DFT results

formula; space group; functional; elongation of the equilibrium shape; flatness of the equilibrium shape; mean surface energy of the equilibrium shape [J/m²]; formation energy of a 5 nm particle [eV per atom]; sphericity of the equilibrium shape
Tb2In3Pb3; Pmmm, no. 47; r2SCAN+rVV10; 1.01; 1.01; 0.72; -0.322; 0.91